Simulation summary

* TiMo6 (Fmmm), (100) surface, 4.7 Å film: EAM (force field) surface energy 2.34 J/m2
* RuCu5 (C2/m), (100) surface, 3.8 Å film: r²SCAN+SOC density of states within about 0.2 eV of the Fermi level 0.780 states/eV per atom
* TlSnBr₃ (R3c), Mg_Tl, 1 out of 6: DFT (PBEsol) (remark: doubtful) net spin moment of the cell 0.333 μB, largest spin moment on one atom 0.034 μB
* Fe₆Co₅Ni (P-3m1), (10-10) facet, 6.9 Å thick layer: DFT (r2SCAN) work function 4.14 eV
* KSnF3 (R-3), (10-11) surface, 5.3 Å film: DFT (PBEsol) ionization energy 5.22 eV
* CsKAgSb (Ama2), (110) facet, 7.7 Å thick layer: DFT (r2SCAN) work function 2.47 eV
* Hf₃Sn₂S₃Se₇ (P3m1): DSH calculated widest gap near the Fermi level 1.449 eV, calculated gap between filled and empty levels 1.449 eV
* AgCu₃ (P4/nmm), (100) facet, 4.1 Å thick layer: SG4 density of states within about 0.2 eV of the Fermi level 0.315 states/eV per atom
* Na2LaSbTe4 (P2/m): DFT (r2SCAN) elastic Debye temperature 188.6 K
* CdInGaGeN₄ (I-4): DFT (r2SCAN) hole mass (harmonic mean over directions) 0.266 m_e, shear modulus (Hill average) 76.20 GPa, Young's modulus (Hill average) 198.0 GPa, energy of mixing from CdIn2GeN4 and CdGa2GeN4 in the I-42m structure -6.595 meV/atom, Poisson's ratio (Hill average) 0.299, longitudinal speed of sound in a polycrystal 6.319 km/s
* VIr₈, (110) film, ~11 Å thick ({100} of the parent cubic lattice): DFT (r2SCAN) work function 5.32 eV
* VRuCoGa (P4mm), (110) facet, 6.3 Å thick layer: DFT (PBEsol) mean distance to the nearest neighbour 2.428 Å, distance between the film's outermost nuclei 4.719 Å, shortest distance between two atoms 2.322 Å
* LaZnSi (I-4m2), neutral La interstitial, 30-atom cell: r²SCAN+SOC density of states within about 0.4 eV of the Fermi level 0.413 states/eV per atom
* Hf₂TiO₆ (P4₂/mnm), (001) facet, 18.7 Å thick layer: hybrid DFT (HSE06) electron affinity 1.52 eV
* CuAg₃Hf₂P₄ (Cm): PET-OMat-S (machine-learned potential) shear modulus (Hill average) 40.37 GPa, Young's modulus (Hill average) 106.6 GPa, highest zone-centre vibration of the computed cell 342.8 cm⁻¹, Poisson's ratio (Hill average) 0.321, longitudinal speed of sound in a polycrystal 4.372 km/s, transverse speed of sound in a polycrystal 2.246 km/s
* K₂TlInO₄ (P2/m), neutral v_Tl, 32-atom cell, μi = μi(pure element): hybrid DFT (HSE06) (remark: doubtful: it includes the strain energy of another functional's geometry) formation energy 7.04 eV
* MgYbGa₄ (P-6m2): DFT (PBEsol) elastic constant C33 98.77 GPa, elastic constant C44 49.65 GPa, Poisson's ratio (Hill average) 0.254, longitudinal speed of sound in a polycrystal 4.029 km/s, transverse speed of sound in a polycrystal 2.313 km/s, elastic Debye temperature 288.8 K
* Hf3Zr2C5 (I4/mmm), (110) surface, 4.6 Å film: DFT (PBEsol) work function 3.14 eV
* Sr₂Pd (I4/mcm), (101) facet, 5.1 Å thick layer: hybrid DFT (HSE06) density of states within about 0.2 eV of the Fermi level 0.492 states/eV per atom
* AuCu4MgZn3 (Fmm2): SevenNet-l3i5 (machine-learned potential) shear modulus (Hill average) 20.29 GPa, Young's modulus (Hill average) 57.16 GPa, highest zone-centre vibration of the computed cell 281.7 cm⁻¹, energy of mixing from AuCu4Zn4 and AuCu4Mg4 in the I4/mmm structure -19.99 meV/atom, Poisson's ratio (Hill average) 0.409, longitudinal speed of sound in a polycrystal 3.859 km/s
* SiN2 (Pa-3), V substituting for Si, 1 in 16: DFT (r2SCAN) lattice constant a 4.463 Å, mean distance from the doped site to its 6 nearest neighbours 1.978 Å, change in volume per atom 1.529 %
* Sc₃RhNi₂Sn₃ (P-62m), (10-10) facet, 18.8 Å thick layer: BEEF-vdW density of states within about 0.2 eV of the Fermi level 0.550 states/eV per atom
* ZrAgAl, (100) film, about 11 Å thick, with palladium in place of the outermost silver: DFT (PBEsol) density of states within about 0.2 eV of the Fermi level 0.748 states/eV per atom
* W₄Cr₅ (I4/mmm), neutral v_W, periodic cell with 27 atoms: DFT (r2SCAN) mean outward shift of the defect site's first shell of neighbours -0.018 Å, largest shift of a host atom 0.073 Å